First-principles data

[r²SCAN] tetragonal BN₄Zr₅ (I4/m): computed energy gap = 0.0 eV
[r²SCAN] orthorhombic CoFeMn₂P₂ (Pmc2₁): shear modulus μ = 99 GPa, E = 245 GPa